Computed values

Q: What does PET-OMAD-S (machine-learned potential) give for HfNb2Si6 (space group No. 21) (remark: without LO-TO splitting)?
A: The top zone-centre optical mode is 372 cm⁻¹.

Q: What does SevenNet-0 (machine-learned potential) give for a sheet of ZrPtS4 (-2% uniaxial strain in its plane, at right angles to a shortest lattice vector) (remark: without LO-TO splitting)?
A: The top zone-centre optical mode is 317 cm⁻¹.